surface step NH₃* + F* → NH₂* + HF* on the (111) face of rhodium | harmonic transition-state theory on rev-vdW-DF2 (remark: this method missed its lab check on barriers; a lower minimum lies just before the saddle) | log10 of the forward rate constant in s⁻¹ (200 °C, per site at unit coverages) 6.0 | log10 of the forward rate constant in s⁻¹ (300 °C, per site at unit coverages) 7.1 | log10 of the forward rate constant in s⁻¹ (400 °C, per site at unit coverages) 7.8
reaction TiHCpCl2* → TiCpCl2* + H* on Al-terminated γ-TiAl(110) | harmonic transition-state theory on optB88-vdW//rev-vdW-DF2 (remark: the same calculation in rev-vdW-DF2 missed its lab check on barriers; no saddle was found on the path) | log10 of the forward rate constant in s⁻¹ (200 °C) 12.9 | log10 of the forward rate constant in s⁻¹ (300 °C) 13.0 | log10 of the forward rate constant in s⁻¹ (400 °C) 13.1 | log10 of the backward rate constant in s⁻¹ (300 °C, per site at unit coverages) 11.1
C₂H₅* → C₂H₄* + H* on the Al-terminated RuAl(100) surface | harmonic transition-state theory on RPBE//rev-vdW-DF2 | log10 of the forward rate constant in s⁻¹ (200 °C) 0.7 | log10 of the forward rate constant in s⁻¹ (300 °C) 2.9 | log10 of the forward rate constant in s⁻¹ (400 °C) 4.4 | log10 of the backward rate constant in s⁻¹ (300 °C, per site at unit coverages) 6.7
surface step CHCHCHCHCH* + O* → CHCHCHCHC* + OH* on the (111) face of iridium | harmonic transition-state theory on rev-vdW-DF2 (remark: this method missed its lab check on barriers) | log10 of the forward rate constant in s⁻¹ (200 °C, per site at unit coverages) -0.1 | log10 of the forward rate constant in s⁻¹ (300 °C, per site at unit coverages) 2.2 | log10 of the forward rate constant in s⁻¹ (400 °C, per site at unit coverages) 3.9 | log10 of the backward rate constant in s⁻¹ (300 °C, per site at unit coverages) 2.0
reaction Ru(PhEt)(chd)* → Ru(cyclo[C(CHCH3)CHCHCHCHCH])(chd)* + H* on Ru(0001) precovered with 3.8 NH per nm², 1.59 nm² cell, PhEt: ethylbenzene, chd: 1,3-cyclohexadiene | harmonic transition-state theory on rev-vdW-DF2 (remark: this method missed its lab check on clean surfaces' barriers; may be too fast, as any rise to the separated fragments isn't counted) | log10 of the forward rate constant in s⁻¹ (200 °C) 9.6 | log10 of the forward rate constant in s⁻¹ (300 °C) 10.2 | log10 of the forward rate constant in s⁻¹ (400 °C) 10.6
surface reaction SiHOCH(CH₂N(CH₃)₂)(CH₃)(ads) → dmap(ads) + SiH(ads) on Cu(111), dmap: 1-dimethylamino-2-propoxide | harmonic transition-state theory on optB88-vdW//rev-vdW-DF2 (remark: the same calculation in rev-vdW-DF2 missed its lab check on barriers) | log10 of the forward rate constant in s⁻¹ (200 °C) 0.1 | log10 of the forward rate constant in s⁻¹ (300 °C) 2.2 | log10 of the forward rate constant in s⁻¹ (400 °C) 3.8 | log10 of the backward rate constant in s⁻¹ (300 °C, per site at unit coverages) 8.9
surface reaction NbCl₅* + SiCl₃* ⟶ NbCl₄* + SiCl₄* on the Si-terminated NbSi₂(10-12) slab | harmonic transition-state theory on optB88-vdW//rev-vdW-DF2 (remark: the same calculation in rev-vdW-DF2 missed its lab check on barriers; the surface itself rearranges; a much lower path may exist; further bonds break past the saddle) | log10 of the forward rate constant in s⁻¹ (200 °C, per site at unit coverages) 0.1 | log10 of the forward rate constant in s⁻¹ (300 °C, per site at unit coverages) 2.4 | log10 of the forward rate constant in s⁻¹ (400 °C, per site at unit coverages) 3.9 | log10 of the backward rate constant in s⁻¹ (300 °C, per site at unit coverages) 5.6
surface step CH₂CH* + O* → CH₂C* + OH* on the (111) face of platinum | harmonic transition-state theory on optB88-vdW//rev-vdW-DF2 (remark: the same calculation in rev-vdW-DF2 missed its lab check on barriers) | log10 of the forward rate constant in s⁻¹ (200 °C, per site at unit coverages) -0.2 | log10 of the forward rate constant in s⁻¹ (300 °C, per site at unit coverages) 2.2 | log10 of the forward rate constant in s⁻¹ (400 °C, per site at unit coverages) 3.9 | log10 of the backward rate constant in s⁻¹ (300 °C, per site at unit coverages) 0.4
the reaction Rh(C2H4)(Cp)* → Rh(Cp)* + C2H4* on Al/Rh-terminated RhAl(110) | harmonic transition-state theory on optB88-vdW//rev-vdW-DF2 (remark: the same calculation in rev-vdW-DF2 missed its lab check on barriers; no saddle, as the path falls straight to the products) | log10 of the forward rate constant in s⁻¹ (200 °C) 7.3 | log10 of the forward rate constant in s⁻¹ (300 °C) 8.4 | log10 of the forward rate constant in s⁻¹ (400 °C) 9.1 | log10 of the backward rate constant in s⁻¹ (300 °C, per site at unit coverages) 2.8
SiH₂Cl₂* → SiHCl₂* + H* on the Si-terminated Mo₅Si₃(110) surface | harmonic transition-state theory on RPBE//rev-vdW-DF2 (remark: the barrier may be too low, as DFT didn't follow the whole path; it probably has a faster way to split) | log10 of the forward rate constant in s⁻¹ (200 °C) 12.5 | log10 of the forward rate constant in s⁻¹ (300 °C) 12.4 | log10 of the forward rate constant in s⁻¹ (400 °C) 12.4 | log10 of the backward rate constant in s⁻¹ (300 °C, per site at unit coverages) 6.0 | log10 of the reaction probability per collision from the gas (300 °C) -0.5
reaction CpH* → (Cp)* + H* on Si-terminated MnP-type RhSi(011) (axes b < a < c) | harmonic transition-state theory on RPBE//rev-vdW-DF2 | log10 of the forward rate constant in s⁻¹ (200 °C) 2.6 | log10 of the forward rate constant in s⁻¹ (300 °C) 4.6 | log10 of the forward rate constant in s⁻¹ (400 °C) 5.9 | log10 of the backward rate constant in s⁻¹ (300 °C, per site at unit coverages) 5.5 | log10 of the reaction probability per collision from the gas (300 °C) -8.9
dissociation of adsorbed CH₄ into adsorbed CH₃ and H on C-precovered Mo(321) (5.4 C atoms per nm²), 1.11 nm² cell | harmonic transition-state theory on rev-vdW-DF2 (remark: this method missed its lab check on clean surfaces' barriers; the surface itself rearranges; the layer rearranges into a lower form than its reference; the layer has a lower arrangement that the search missed; counts from the reactant's rearranged layer) | log10 of the forward rate constant in s⁻¹ (200 °C) 9.4 | log10 of the forward rate constant in s⁻¹ (300 °C) 10.0 | log10 of the forward rate constant in s⁻¹ (400 °C) 10.4 | log10 of the backward rate constant in s⁻¹ (300 °C, per site at unit coverages) -0.7
the reaction (Cp)* → CHCHCHCHCH* on N/Ti-terminated TiN(100) | harmonic transition-state theory on RPBE//rev-vdW-DF2 | log10 of the forward rate constant in s⁻¹ (200 °C) -14.6 | log10 of the forward rate constant in s⁻¹ (300 °C) -9.9 | log10 of the forward rate constant in s⁻¹ (400 °C) -6.6 | log10 of the backward rate constant in s⁻¹ (300 °C) 7.9
the reaction SiHCl2* → SiHCl* + Cl* on Ni-terminated δ-Ni2Si(100) (axes b < a < c) | harmonic transition-state theory on RPBE//rev-vdW-DF2 | log10 of the forward rate constant in s⁻¹ (200 °C) 10.5 | log10 of the forward rate constant in s⁻¹ (300 °C) 10.9 | log10 of the forward rate constant in s⁻¹ (400 °C) 11.2 | log10 of the backward rate constant in s⁻¹ (300 °C, per site at unit coverages) 10.0
elementary step CH₃CHCH₂N(CH₃)CH₃* → CH₃CCH₂N(CH₃)CH₃* + H* at the Ni/Si-terminated (111) surface of NiSi | harmonic transition-state theory on optB88-vdW//rev-vdW-DF2 (remark: the same calculation in rev-vdW-DF2 missed its lab check on barriers) | log10 of the forward rate constant in s⁻¹ (200 °C) -0.1 | log10 of the forward rate constant in s⁻¹ (300 °C) 2.2 | log10 of the forward rate constant in s⁻¹ (400 °C) 3.8 | log10 of the backward rate constant in s⁻¹ (300 °C, per site at unit coverages) 0.9
the reaction C2H6* → 2 CH3* on Co/Si-terminated CoSi(100) | harmonic transition-state theory on r²SCAN+rVV10//rev-vdW-DF2 (remark: the same calculation in rev-vdW-DF2 missed its lab check on barriers; the slab's lower magnetic state isn't used) | log10 of the forward rate constant in s⁻¹ (200 °C) -12.2 | log10 of the forward rate constant in s⁻¹ (300 °C) -7.9 | log10 of the forward rate constant in s⁻¹ (400 °C) -4.9 | log10 of the backward rate constant in s⁻¹ (300 °C, per site at unit coverages) -9.0 | log10 of the reaction probability per collision from the gas (300 °C) -18.9
reaction CO* → C* + O* on Si-terminated IrSi(011) (axes b < a < c) | harmonic transition-state theory on r²SCAN+rVV10//rev-vdW-DF2 (remark: the same calculation in rev-vdW-DF2 missed its lab check on barriers) | log10 of the forward rate constant in s⁻¹ (200 °C) -15.1 | log10 of the forward rate constant in s⁻¹ (300 °C) -10.2 | log10 of the forward rate constant in s⁻¹ (400 °C) -6.8 | log10 of the backward rate constant in s⁻¹ (300 °C, per site at unit coverages) 4.4 | log10 of the reaction probability per collision from the gas (300 °C) -12.7
reaction Me-amd* → CH3NC(CH2)NCH3* + H* on Si-terminated NiSi2(111), Me-amd: N,N'-dimethylacetamidinate | harmonic transition-state theory on r²SCAN+rVV10//rev-vdW-DF2 (remark: the same calculation in rev-vdW-DF2 missed its lab check on barriers) | log10 of the forward rate constant in s⁻¹ (200 °C) 3.5 | log10 of the forward rate constant in s⁻¹ (300 °C) 5.1 | log10 of the forward rate constant in s⁻¹ (400 °C) 6.2 | log10 of the backward rate constant in s⁻¹ (300 °C, per site at unit coverages) 5.8
reaction Ta((CH3)3CN)(N(CH3)2)3* → Ta(N(CH3)2)3* + (CH3)3CN* on Si-terminated TaSi2(10-12) | harmonic transition-state theory on RPBE//rev-vdW-DF2 (remark: the reactant is unbound in this method, so this means little) | log10 of the forward rate constant in s⁻¹ (200 °C) -5.6 | log10 of the forward rate constant in s⁻¹ (300 °C) -2.5 | log10 of the forward rate constant in s⁻¹ (400 °C) -0.3
H–O bond scission of OH* to H* + O* over W(110) | harmonic transition-state theory on optB88-vdW//rev-vdW-DF2 (remark: the same calculation in rev-vdW-DF2 missed its lab check on barriers) | log10 of the forward rate constant in s⁻¹ (200 °C) 8.6 | log10 of the forward rate constant in s⁻¹ (300 °C) 9.4 | log10 of the forward rate constant in s⁻¹ (400 °C) 10.0 | log10 of the backward rate constant in s⁻¹ (300 °C, per site at unit coverages) -2.4
WO₂Cl₂* + SiH₃* → WO₂Cl* + SiH₃Cl* on tetragonal WSi₂(112) (Si termination) | harmonic transition-state theory on rev-vdW-DF2 (remark: this method missed its lab check on barriers) | log10 of the forward rate constant in s⁻¹ (200 °C, per site at unit coverages) -0.2 | log10 of the forward rate constant in s⁻¹ (300 °C, per site at unit coverages) 2.0 | log10 of the forward rate constant in s⁻¹ (400 °C, per site at unit coverages) 3.5 | log10 of the backward rate constant in s⁻¹ (300 °C, per site at unit coverages) 5.1
the reaction SiHF3* → SiF3* + H* on Si-terminated hexagonal MoSi2(10-11) | harmonic transition-state theory on optB88-vdW//rev-vdW-DF2 (remark: the same calculation in rev-vdW-DF2 missed its lab check on barriers; the saddle is mainly another motion than the bond's breaking) | log10 of the forward rate constant in s⁻¹ (200 °C) 6.5 | log10 of the forward rate constant in s⁻¹ (300 °C) 7.4 | log10 of the forward rate constant in s⁻¹ (400 °C) 8.0 | log10 of the backward rate constant in s⁻¹ (300 °C, per site at unit coverages) 2.7 | log10 of the reaction probability per collision from the gas (300 °C) -5.3
the reaction CH3* → CH2* + H* on Al-terminated Al3Ta(110) | harmonic transition-state theory on r²SCAN+rVV10//rev-vdW-DF2 (remark: the same calculation in rev-vdW-DF2 missed its lab check on barriers) | log10 of the forward rate constant in s⁻¹ (200 °C) -2.1 | log10 of the forward rate constant in s⁻¹ (300 °C) 0.3 | log10 of the forward rate constant in s⁻¹ (400 °C) 2.1 | log10 of the backward rate constant in s⁻¹ (300 °C, per site at unit coverages) 6.1
the reaction TaNBr3* → TaBr3* + N* on N-terminated ε-TaN(10-11) | harmonic transition-state theory on RPBE//rev-vdW-DF2 (remark: the saddle has no imaginary mode on a rigid slab; the barrier may be too low, as DFT didn't follow the whole path) | log10 of the forward rate constant in s⁻¹ (200 °C) -5.7 | log10 of the forward rate constant in s⁻¹ (300 °C) -2.5 | log10 of the forward rate constant in s⁻¹ (400 °C) -0.2 | log10 of the backward rate constant in s⁻¹ (300 °C, per site at unit coverages) 7.4
H₂* + Cl* → HCl* + H* on an Co/Si-terminated CoSi₂(110) slab | harmonic transition-state theory on r²SCAN+rVV10//rev-vdW-DF2 (remark: the same calculation in rev-vdW-DF2 missed its lab check on barriers) | log10 of the forward rate constant in s⁻¹ (200 °C, per site at unit coverages) -0.6 | log10 of the forward rate constant in s⁻¹ (300 °C, per site at unit coverages) 1.8 | log10 of the forward rate constant in s⁻¹ (400 °C, per site at unit coverages) 3.4 | log10 of the backward rate constant in s⁻¹ (300 °C, per site at unit coverages) 9.5
the reaction CH3CHC(O)CHCHCHCH* + O* → CH2CHC(O)CHCHCHCH* + OH* on Ni(111) | harmonic transition-state theory on rev-vdW-DF2 (remark: this method missed its lab check on barriers; close to its periodic image, so may depend on the cell's size) | log10 of the forward rate constant in s⁻¹ (200 °C, per site at unit coverages) 1.9 | log10 of the forward rate constant in s⁻¹ (300 °C, per site at unit coverages) 3.8 | log10 of the forward rate constant in s⁻¹ (400 °C, per site at unit coverages) 5.2 | log10 of the backward rate constant in s⁻¹ (300 °C, per site at unit coverages) 3.3
scission of surface-bound Al(C₂H₅)Cl into surface-bound AlCl and C₂H₅ on the Al/Ni termination of NiAl(110) | harmonic transition-state theory on RPBE//rev-vdW-DF2 | log10 of the forward rate constant in s⁻¹ (200 °C) 3.2 | log10 of the forward rate constant in s⁻¹ (300 °C) 4.8 | log10 of the forward rate constant in s⁻¹ (400 °C) 5.9 | log10 of the backward rate constant in s⁻¹ (300 °C, per site at unit coverages) 9.2
SiCl₃F* decomposition to SiCl₃* + F* on the Si termination of C49-TiSi₂(021) in the a < c < b cell setting | harmonic transition-state theory on optB88-vdW//rev-vdW-DF2 (remark: the same calculation in rev-vdW-DF2 missed its lab check on barriers; DFT didn't follow the whole path) | log10 of the forward rate constant in s⁻¹ (200 °C) 6.5 | log10 of the forward rate constant in s⁻¹ (300 °C) 7.5 | log10 of the forward rate constant in s⁻¹ (400 °C) 8.2 | log10 of the backward rate constant in s⁻¹ (300 °C, per site at unit coverages) 3.0 | log10 of the reaction probability per collision from the gas (300 °C) -5.1
scission of surface-bound CHCHCHCHC into surface-bound CHCHCH and CHC on the Al/Ir termination of IrAl(110) | harmonic transition-state theory on rev-vdW-DF2 (remark: this method missed its lab check on barriers) | log10 of the forward rate constant in s⁻¹ (200 °C) 3.8 | log10 of the forward rate constant in s⁻¹ (300 °C) 5.6 | log10 of the forward rate constant in s⁻¹ (400 °C) 6.9 | log10 of the backward rate constant in s⁻¹ (300 °C, per site at unit coverages) 3.5
CoH(PF₃)* → CoH* + PF₃* on Co(0001) | harmonic transition-state theory on r²SCAN+rVV10//rev-vdW-DF2 (remark: the same calculation in rev-vdW-DF2 missed its lab check on barriers; a ligand is bound by another atom than usual) | log10 of the forward rate constant in s⁻¹ (200 °C) 5.8 | log10 of the forward rate constant in s⁻¹ (300 °C) 7.0 | log10 of the forward rate constant in s⁻¹ (400 °C) 7.9
reaction Ru(dmbd)(CO)2* → Ru(CO)2* + dmbd* on Ru/Si-terminated CsCl-type RuSi(110), dmbd: 2,3-dimethylbutadiene | harmonic transition-state theory on optB88-vdW//rev-vdW-DF2 (remark: the same calculation in rev-vdW-DF2 missed its lab check on barriers; the saddle has no imaginary mode on a rigid slab) | log10 of the forward rate constant in s⁻¹ (200 °C) 2.1 | log10 of the forward rate constant in s⁻¹ (300 °C) 4.0 | log10 of the forward rate constant in s⁻¹ (400 °C) 5.3 | log10 of the backward rate constant in s⁻¹ (300 °C, per site at unit coverages) 5.3
scission of surface-bound C₂H₅ into surface-bound CH₃ and CH₂ on the Si/Ti termination of Ti₅Si₃(0001) | harmonic transition-state theory on optB88-vdW//rev-vdW-DF2 (remark: the same calculation in rev-vdW-DF2 missed its lab check on barriers; the program warned about an electronic state) | log10 of the forward rate constant in s⁻¹ (200 °C) 2.3 | log10 of the forward rate constant in s⁻¹ (300 °C) 4.3 | log10 of the forward rate constant in s⁻¹ (400 °C) 5.8